First-principles data

With rev-vdW-DF2, we obtain for AlHBr* → AlH* + Br* on the Al-terminated D0₂₃ ZrAl3(110) surface a Al-Br distance in the transition state (breaking bond) of 3.01 Å, a magnitude of the transition state's imaginary frequency (rigid slab) of 51 cm-1, a net Bader charge on the adsorbate in the transition state of -0.78 e and a zero-point correction to the forward barrier of -0.03 eV.